First-principles data

optB88-vdW//rev-vdW-DF2 gives the reaction Ru(dmbd)(CO)2* → Ru(dmbd)(CO)* + CO* on Ru(10-15) (dmbd: 2,3-dimethylbutadiene) (remark: this method puts whole depositions too far uphill; a bond is so stretched that an adsorbate may be little more than its pieces) a reaction energy with each species adsorbed separately of -0.01 eV.